Simulation summary

crystal  symmetry  system  theory  remark  result
PrRu2P2  I4/mmm  (001) surface  RPBE  on (001), nearest to P and Pr  RPBE energy barrier for N2 dissociation from the molecularly adsorbed state 2.72 eV; RPBE activation energy for N2 dissociation from the gas phase 2.24 eV; transition-state energy ETS for dissociative adsorption of N2 with the RPBE functional 2.24 eV
AlGd2Ru2  Cmce  (010) face  RPBE  -  RPBE energy barrier for N2 dissociation from the molecularly adsorbed state 1.16 eV; RPBE activation energy for N2 dissociation from the gas phase 0.75 eV; dissociative chemisorption energy of N2 with fragments on neighbouring sites at the RPBE level -0.88 eV; transition-state energy ETS for dissociative adsorption of N2 with the RPBE functional 0.75 eV; RPBE E_ads(N2, molecular) -0.41 eV
La3Pd4Zn4  Immm  (011) surface  RPBE  -  RPBE energy barrier for N2 dissociation from the molecularly adsorbed state 1.59 eV; RPBE activation energy for N2 dissociation from the gas phase 1.42 eV; dissociative chemisorption energy of N2 with fragments on neighbouring sites at the RPBE level -0.67 eV; transition-state energy ETS for dissociative adsorption of N2 with the RPBE functional 1.42 eV; RPBE E_ads(N2, molecular) -0.17 eV
Ce2Ni7PRh  Amm2  (010) face  RPBE  -  RPBE energy barrier for N2 dissociation from the molecularly adsorbed state 1.20 eV; RPBE activation energy for N2 dissociation from the gas phase 0.06 eV; dissociative chemisorption energy of N2 with fragments on neighbouring sites at the RPBE level -0.85 eV; transition-state energy ETS for dissociative adsorption of N2 with the RPBE functional 0.06 eV; RPBE E_ads(N2, molecular) -1.13 eV
Ge2Ru5TiV2  R3m  (11-20) face  RPBE  on (11−20), nearest to Ti and V  RPBE energy barrier for N2 dissociation from the molecularly adsorbed state 0.42 eV
AgLaSi  I4_1md  (112) face  RPBE  on the Si side of (112), nearest to Si  RPBE energy barrier for N2 dissociation from the molecularly adsorbed state 0.62 eV; dissociative chemisorption energy of N2 with fragments on neighbouring sites at the RPBE level -1.24 eV